{"formula": "rhombohedral Co₂AgGe₄", "sg": "R-3m", "xc": "PET-OMat-S (machine-learned potential)", "remark": "without LO-TO splitting", "highest zone-center phonon frequency [cm-1]": 239}
{"formula": "tetragonal Hf₄ZrRh", "sg": "P4/mmm", "xc": "PET-OMAD-S (machine-learned potential)", "remark": "without LO-TO splitting", "highest zone-center phonon frequency [cm-1]": 147}
{"formula": "trigonal NaInTiF₆", "sg": "P312", "xc": "PET-OMat-S (machine-learned potential)", "remark": "without LO-TO splitting", "highest zone-center phonon frequency [cm-1]": 558}
{"formula": "orthorhombic TaV₂Si₆", "sg": "C222", "xc": "MACE-MPA-0 (machine-learned potential)", "remark": "without LO-TO splitting", "highest zone-center phonon frequency [cm-1]": 409}
{"formula": "tetragonal LaSiBi₂", "sg": "P4/mmm", "xc": "DFT-PBEsol", "remark": "without LO-TO splitting", "highest zone-center phonon frequency [cm-1]": 158}
{"formula": "tetragonal Ti₂SiGeO₈", "sg": "I-4m2", "xc": "SevenNet-l3i5+D3(BJ) (machine-learned potential)", "remark": "without LO-TO splitting", "highest zone-center phonon frequency [cm-1]": 956}
{"formula": "CoB", "sg": "P63/mmc", "xc": "DFT-PBEsol", "remark": "without LO-TO splitting", "highest zone-center phonon frequency [cm-1]": 768}
{"formula": "trigonal SnW₃S₃Se₅", "sg": "P3m1", "xc": "GFN1-xTB (tight binding)", "remark": "doubtful: it relaxed to a cell whose proportions differ from the given one's by over 8%; without LO-TO splitting", "highest zone-center phonon frequency [cm-1]": 406}
{"formula": "Hf6C", "sg": "P-31m", "xc": "DFT-PBEsol", "remark": "without LO-TO splitting", "highest zone-center phonon frequency [cm-1]": 572}
{"formula": "cubic RhSn₂", "sg": "Fm-3m", "xc": "MACE-MPA-0 (machine-learned potential)", "remark": "without LO-TO splitting", "highest zone-center phonon frequency [cm-1]": 145}
{"formula": "TiInCl6", "sg": "R-3", "xc": "DFT-r2SCAN", "remark": "without LO-TO splitting", "highest zone-center phonon frequency [cm-1]": 273}
{"formula": "rhombohedral SrPdBr₆", "sg": "R-3", "xc": "PET-OMat-S (machine-learned potential)", "remark": "without LO-TO splitting", "highest zone-center phonon frequency [cm-1]": 230}
{"formula": "rhombohedral InGa₄Al₂Sb₇", "sg": "R3m", "xc": "MACE-MPA-0 (machine-learned potential)", "remark": "without LO-TO splitting", "highest zone-center phonon frequency [cm-1]": 283}
{"formula": "monoclinic Ba₃Sr₂CdO₆", "sg": "C2", "xc": "MACE-MPA-0+D3(BJ) (machine-learned potential)", "remark": "without LO-TO splitting", "highest zone-center phonon frequency [cm-1]": 400}
{"formula": "tetragonal Ca₃Sc₂O₆", "sg": "I4/mmm", "xc": "MACE-MPA-0 (machine-learned potential)", "remark": "without LO-TO splitting", "highest zone-center phonon frequency [cm-1]": 710}
{"formula": "rhombohedral CaBi₂GeO₆", "sg": "R3", "xc": "SevenNet-0 (machine-learned potential)", "remark": "without LO-TO splitting", "highest zone-center phonon frequency [cm-1]": 605}
{"formula": "orthorhombic Co₄AgCu", "sg": "Amm2", "xc": "PET-OMat-S (machine-learned potential)", "remark": "without LO-TO splitting", "highest zone-center phonon frequency [cm-1]": 251}
{"formula": "trigonal Au₃Ag₆Sn₂Bi", "sg": "P3m1", "xc": "PET-OMat-S (machine-learned potential)", "remark": "without LO-TO splitting", "highest zone-center phonon frequency [cm-1]": 127}
{"formula": "rhombohedral Ta₃Ru₂", "sg": "R-3m", "xc": "DFT-PBEsol", "remark": "without LO-TO splitting", "highest zone-center phonon frequency [cm-1]": 209}
{"formula": "rhombohedral Nb₂Mn₃Mo", "sg": "R-3m", "xc": "SevenNet-0 (machine-learned potential)", "remark": "without LO-TO splitting", "highest zone-center phonon frequency [cm-1]": 293}
{"formula": "cubic HfFe₄Cu", "sg": "F-43m", "xc": "DFT-HSE06", "remark": "without LO-TO splitting", "highest zone-center phonon frequency [cm-1]": 369}
{"formula": "rhombohedral Sc₄PdAg₂Ga", "sg": "R-3m", "xc": "MACE-MPA-0 (machine-learned potential)", "remark": "without LO-TO splitting", "highest zone-center phonon frequency [cm-1]": 184}
{"formula": "orthorhombic ZrTa₂Ti₃Sn₃", "sg": "Amm2", "xc": "DFT-PBEsol", "remark": "without LO-TO splitting", "highest zone-center phonon frequency [cm-1]": 317}
{"formula": "monoclinic Zn₄Sn₃SiAs₈", "sg": "C2", "xc": "PET-OMAD-S (machine-learned potential)", "remark": "without LO-TO splitting", "highest zone-center phonon frequency [cm-1]": 371}